Computed values

crystal & case & method & remark & result \\
\hline
Ti$_6$O(0001) [P$\bar{3}$1c] on a TaN(11$\bar{2}$0) [P$\bar{6}$m2] substrate & - & r2SCAN+rVV10 & - & ideal work of separation (W$_{sep}$) 5.05 J/m^2; shortest nearest-neighbour distance across the interface 2.23 angstrom; work function of Ti$_6$O minus that of TaN 0.04 eV \\
Cr(100) [Im$\bar{3}$m] on a PdSe$_2$(001) [Pbca] substrate & - & r2SCAN+rVV10 & this method failed a lab check: work of separation & ideal work of separation (W$_{sep}$) 1.91 J/m^2 \\
TaO$_2$(110) [P4$_2$/mnm] on a GeO$_2$(100) [P4$_2$/mnm] substrate & - & r2SCAN+rVV10 & this method failed a lab check: work of separation & ideal work of separation (W$_{sep}$) 1.55 J/m^2 \\
Te substituting for Si at the C54-TiSi$_2$(010)/Si(001) interface & 1.35 x 10^14 cm^-2 & HSE06 & a nearly equal site gives another shift; the contact is strongly strained; an idealized interface; the same calculation in r2SCAN failed its lab check & segregation energy from bulk Si -2.26 eV; dopant segregation energy, C54 TiSi$_2$ bulk to interface -0.70 eV; energy cost of moving the dopant from bulk silicon into bulk C54-phase TiSi$_2$ -1.56 eV \\